Calculated properties

NdCuOTe (P4/nmm) by DFT (r2SCAN) (remark: has imaginary modes) → phonon ω<sub>min</sub> (imaginary modes negative) -17 1/cm, highest phonon frequency ω<sub>max</sub> 531 1/cm, frequency of the highest longitudinal optical (LO) mode at the Γ point 523 1/cm
CrV<sub>2</sub>Se<sub>4</sub>S<sub>2</sub> (P3m1, no. 156) by r²SCAN+rVV10 (remark: has imaginary modes) → phonon ω<sub>min</sub> (imaginary modes negative) -45 1/cm, highest phonon frequency ω<sub>max</sub> 377 1/cm
Bi<sub>2</sub>RuO<sub>5</sub> (P2<sub>1</sub>/c, no. 14) by DFT (r2SCAN) (remark: has imaginary modes) → phonon ω<sub>min</sub> (imaginary modes negative) -83 1/cm
Sr<sub>3</sub>Cr<sub>2</sub>MoO<sub>9</sub> (P-3m1, no. 164) by r²SCAN+U (remark: has imaginary modes) → phonon ω<sub>min</sub> (imaginary modes negative) -62 1/cm, highest phonon frequency ω<sub>max</sub> 819 1/cm
Ba<sub>3</sub>YB<sub>9</sub>O<sub>18</sub> (P6<sub>3</sub>/m, no. 176) by DFT (r2SCAN) (remark: has imaginary modes) → phonon ω<sub>min</sub> (imaginary modes negative) -38 1/cm, highest phonon frequency ω<sub>max</sub> 1547 1/cm
Ba2Fe2N3 (Cmce) by DFT (r2SCAN) (remark: has imaginary modes) → phonon ω<sub>min</sub> (imaginary modes negative) -199 1/cm, highest phonon frequency ω<sub>max</sub> 746 1/cm
BiRhSbO<sub>6</sub> (P-31c, no. 163) by DFT (r2SCAN) (remark: has imaginary modes) → phonon ω<sub>min</sub> (imaginary modes negative) -33 1/cm
potassium hexafluorobromate(V) (KBrF<sub>6</sub>) (R-3m, no. 166) by DFT (r2SCAN) (remark: has imaginary modes) → phonon ω<sub>min</sub> (imaginary modes negative) -42 1/cm, highest phonon frequency ω<sub>max</sub> 606 1/cm, frequency of the highest longitudinal optical (LO) mode at the Γ point 605 1/cm
GdAlO3 (Imma) by DFT (r2SCAN) (remark: has imaginary modes) → phonon ω<sub>min</sub> (imaginary modes negative) -84 1/cm, highest phonon frequency ω<sub>max</sub> 776 1/cm
La8GaAl7O24 (Pm-3m) by DFT (r2SCAN) (remark: has imaginary modes) → phonon ω<sub>min</sub> (imaginary modes negative) -126 1/cm, highest phonon frequency ω<sub>max</sub> 816 1/cm
AgCN (R3m) by r²SCAN+rVV10 (remark: has imaginary modes) → phonon ω<sub>min</sub> (imaginary modes negative) -16 1/cm, highest phonon frequency ω<sub>max</sub> 2221 1/cm, frequency of the highest longitudinal optical (LO) mode at the Γ point 2221 1/cm
Bi3GaO6 (Cmc21) by DFT (r2SCAN) (remark: has imaginary modes) → phonon ω<sub>min</sub> (imaginary modes negative) -93 1/cm, highest phonon frequency ω<sub>max</sub> 680 1/cm, frequency of the highest longitudinal optical (LO) mode at the Γ point 680 1/cm
Sr<sub>2</sub>ZrGeO<sub>6</sub> (Fm-3m, no. 225) by DFT (r2SCAN) (remark: has imaginary modes) → phonon ω<sub>min</sub> (imaginary modes negative) -87 1/cm, highest phonon frequency ω<sub>max</sub> 840 1/cm
henmilite (Ca<sub>2</sub>Cu[B(OH)<sub>4</sub>]<sub>2</sub>(OH)<sub>4</sub>) (P-1, no. 2) by DFT (r2SCAN) (remark: has imaginary modes) → phonon ω<sub>min</sub> (imaginary modes negative) -306 1/cm, highest phonon frequency ω<sub>max</sub> 3806 1/cm, frequency of the highest longitudinal optical (LO) mode at the Γ point 3806 1/cm
Hg<sub>3</sub>SiSe<sub>2</sub>F<sub>6</sub> (P-3m1, no. 164) by r²SCAN+rVV10 (remark: has imaginary modes) → phonon ω<sub>min</sub> (imaginary modes negative) -55 1/cm, highest phonon frequency ω<sub>max</sub> 756 1/cm, frequency of the highest longitudinal optical (LO) mode at the Γ point 756 1/cm
Ag<sub>4</sub>ScF<sub>7</sub> (C2/m, no. 12) by DFT (r2SCAN) (remark: has imaginary modes) → phonon ω<sub>min</sub> (imaginary modes negative) -32 1/cm, highest phonon frequency ω<sub>max</sub> 597 1/cm, frequency of the highest longitudinal optical (LO) mode at the Γ point 580 1/cm
(H<sub>3</sub>O)<sub>2</sub>C<sub>2</sub>O<sub>2</sub>N<sub>8</sub> (C2/m, no. 12) by r²SCAN+rVV10 (remark: has imaginary modes) → phonon ω<sub>min</sub> (imaginary modes negative) -117 1/cm, highest phonon frequency ω<sub>max</sub> 3073 1/cm, frequency of the highest longitudinal optical (LO) mode at the Γ point 3073 1/cm
BaTe3S6 (Cmc21) by r²SCAN+rVV10 (remark: has imaginary modes) → phonon ω<sub>min</sub> (imaginary modes negative) -27 1/cm, highest phonon frequency ω<sub>max</sub> 363 1/cm, frequency of the highest longitudinal optical (LO) mode at the Γ point 363 1/cm
CaV<sub>3</sub>O<sub>5</sub> (P2<sub>1</sub>/m, no. 11) by r²SCAN+U (remark: has imaginary modes) → phonon ω<sub>min</sub> (imaginary modes negative) -89 1/cm, highest phonon frequency ω<sub>max</sub> 644 1/cm
Ce(HPO<sub>3</sub>)<sub>2</sub> (P-3m1, no. 164) by r²SCAN+rVV10 (remark: has imaginary modes) → phonon ω<sub>min</sub> (imaginary modes negative) -54 1/cm, highest phonon frequency ω<sub>max</sub> 2495 1/cm, frequency of the highest longitudinal optical (LO) mode at the Γ point 2495 1/cm
In<sub>2</sub>TiF<sub>6</sub> (P-3m1, no. 164) by r²SCAN+U (remark: has imaginary modes) → phonon ω<sub>min</sub> (imaginary modes negative) -32 1/cm, highest phonon frequency ω<sub>max</sub> 626 1/cm, frequency of the highest longitudinal optical (LO) mode at the Γ point 626 1/cm
HgRhF<sub>6</sub> (R-3, no. 148) by DFT (r2SCAN) (remark: has imaginary modes) → phonon ω<sub>min</sub> (imaginary modes negative) -19 1/cm, highest phonon frequency ω<sub>max</sub> 639 1/cm, frequency of the highest longitudinal optical (LO) mode at the Γ point 635 1/cm
anti-Ruddlesden-Popper Ba<sub>4</sub>Bi<sub>2</sub>O by r²SCAN+rVV10 (remark: has imaginary modes) → phonon ω<sub>min</sub> (imaginary modes negative) -79 1/cm, highest phonon frequency ω<sub>max</sub> 347 1/cm, frequency of the highest longitudinal optical (LO) mode at the Γ point 244 1/cm
strontium titanium trioxide (SrTiO<sub>3</sub>) (R-3c, no. 167) by DFT (r2SCAN) (remark: has imaginary modes) → phonon ω<sub>min</sub> (imaginary modes negative) -91 1/cm, highest phonon frequency ω<sub>max</sub> 836 1/cm
Ba<sub>2</sub>LaNbO<sub>6</sub> (Pn-3, no. 201) by DFT (r2SCAN) (remark: has imaginary modes) → phonon ω<sub>min</sub> (imaginary modes negative) -73 1/cm, highest phonon frequency ω<sub>max</sub> 776 1/cm
ordered GeTe<sub>0.2</sub>Se<sub>0.8</sub> (C2/m, no. 12) by DFT (r2SCAN) (remark: has imaginary modes) → phonon ω<sub>min</sub> (imaginary modes negative) -119 1/cm
SrCoF<sub>4</sub> (I4/mcm, no. 140) by r²SCAN+U (remark: has imaginary modes) → phonon ω<sub>min</sub> (imaginary modes negative) -76 1/cm, highest phonon frequency ω<sub>max</sub> 511 1/cm, frequency of the highest longitudinal optical (LO) mode at the Γ point 511 1/cm
Ca<sub>4</sub>Ir<sub>6</sub>O<sub>19</sub> (I23, no. 197) by DFT (r2SCAN) (remark: has imaginary modes) → phonon ω<sub>min</sub> (imaginary modes negative) -11 1/cm
BaCu<sub>2</sub>Te<sub>2</sub> (I4/mmm, no. 139) by r²SCAN+rVV10 (remark: has imaginary modes) → phonon ω<sub>min</sub> (imaginary modes negative) -30 1/cm, highest phonon frequency ω<sub>max</sub> 154 1/cm, frequency of the highest longitudinal optical (LO) mode at the Γ point 150 1/cm
Hf<sub>3</sub>Al<sub>3</sub>C<sub>5</sub> (P6<sub>3</sub>/mmc, no. 194) by DFT (r2SCAN) (remark: has imaginary modes) → phonon ω<sub>min</sub> (imaginary modes negative) -56 1/cm, highest phonon frequency ω<sub>max</sub> 871 1/cm
BaYMnTe<sub>4</sub> (P2<sub>1</sub>/m, no. 11) by r²SCAN+rVV10 (remark: has imaginary modes) → phonon ω<sub>min</sub> (imaginary modes negative) -15 1/cm
SrNb(PO<sub>4</sub>)<sub>2</sub> (C2/m, no. 12) by DFT (r2SCAN) (remark: has imaginary modes) → phonon ω<sub>min</sub> (imaginary modes negative) -53 1/cm, highest phonon frequency ω<sub>max</sub> 1200 1/cm, frequency of the highest longitudinal optical (LO) mode at the Γ point 1200 1/cm